1. ScCoGe in P-62m, (10-10) surface, 5.5 Å film: HSE06 magnetic moment per atom 0.60 μB/atom
2. AgMnBr₃ in C2/m, No. 12: PBEsol magnetic moment per atom 1.00 μB/atom
3. ordered RbCuMnTe₁.₅S₀.₅ in C2, No. 5: LDA (remark: not the ground state) magnetic moment per atom 1.00 μB/atom
4. MnCoPt₂Ni₂(001) slab in P2/m, No. 10, 19.0 Å thin film: HISS magnetic moment per atom 1.50 μB/atom
5. Fe₂HfF₈(110) slab in I4̄2m, No. 121, 10.4 Å thin film: r²SCAN+rVV10 magnetic moment per atom 0.73 μB/atom
6. CoPtCuAl₅(110) slab in P4mm, No. 99, 6.0 Å thin film: PBEsol magnetic moment per atom 0.00 μB/atom
7. CrFePt₆ in P4/mmm, No. 123: PBEsol magnetic moment per atom 0.89 μB/atom
8. HfZrVS₆ in R3, No. 146: rVV10 magnetic moment per atom 0.11 μB/atom
9. KMnF4 in P21/c, (010) surface, 3.8 Å film: r2SCAN magnetic moment per atom 0.67 μB/atom
10. PbFe2SnO6 in Pmn21, (010) surface, 11.0 Å film: HSE06 (remark: not the ground state) magnetic moment per atom 1.00 μB/atom
11. MgMn₂Cl₆ in C2/m, No. 12, sheet, layer number N = 1: r²SCAN+rVV10 (remark: not the ground state) magnetic moment per atom 1.11 μB/atom
12. Co₂Pt₃ in Fmmm, No. 69: r2SCAN magnetic moment per atom 1.05 μB/atom
13. NpAsS(100) slab in P4/nmm, No. 129, 5.7 Å thin film: PBEsol+D3(BJ) magnetic moment per atom 1.11 μB/atom
14. Fe7Co2 in P-3m1, (10-10) surface, 13.7 Å film: PBEsol magnetic moment per atom 2.36 μB/atom
15. VTeI in P2₁/m, No. 11: r²SCAN+D3(BJ) magnetic moment per atom 0.67 μB/atom
16. Ni₅Co₂Cu₄ in Cm, No. 8: HSE06 magnetic moment per atom 0.71 μB/atom
17. Mg₃VRh₄(110) slab in P4/mmm, No. 123, 6.5 Å thin film: HSE06 (remark: doubtful) magnetic moment per atom 0.26 μB/atom
18. Mn₂Fe₂PdNi₃(110) slab in P4/mmm, No. 123, 7.5 Å thin film: PBEsol magnetic moment per atom 1.92 μB/atom
19. CoPdZn₂(110) slab in P4/mmm, No. 123, 4.1 Å thin film: r2SCAN magnetic moment per atom 0.48 μB/atom
20. Mn₂TiS₄ in C2/m, No. 12: PBEsol magnetic moment per atom 0.80 μB/atom
21. CsRbRuCl₄Br₂ in I4̄m2, No. 119: r2SCAN magnetic moment per atom 0.22 μB/atom
22. Mn₂VCr₃W₂O₁₆ in Imm2, No. 44: r²SCAN-L (remark: not the ground state) magnetic moment per atom 0.71 μB/atom
23. CrIr₅(010) slab in Cmmm, No. 65, 17.0 Å thin film: r2SCAN magnetic moment per atom 0.21 μB/atom
24. Rh₃CoAl₄ in P4/mmm, No. 123: v2-sregTM magnetic moment per atom 0.05 μB/atom
25. SmSF(100) slab in P4/nmm, No. 129, 3.9 Å thin film: r2SCAN magnetic moment per atom 1.67 μB/atom
26. CoPdNi2 in P-6m2, (11-20) surface, 7.7 Å film: PBEsol magnetic moment per atom 0.88 μB/atom
27. Co₄Ni₅(001) slab in I4/mmm, No. 139, 6.9 Å thin film: r²SCAN+rVV10 magnetic moment per atom 1.26 μB/atom
28. PuGa2 in Fd-3m: HSE06 magnetic moment per atom 1.94 μB/atom
29. TiVSn₂S₈ in P2/m, No. 10: HSE06+D3(BJ) magnetic moment per atom 0.08 μB/atom
30. TiCo₂Al₂(112̄0) slab in R3m, No. 160, 6.9 Å thin film: PBEsol (remark: doubtful: the cells may differ in a second way, such as a distortion that only some of them made, so their differences needn't come from the stated change) magnetic moment per atom 0.18 μB/atom
31. PbMn₂Br₆ in C2/m, No. 12, sheet, layer count 2: HISS magnetic moment per atom 1.11 μB/atom
32. VPt4S3Se7 in Cm: mBEEF magnetic moment per atom 0.11 μB/atom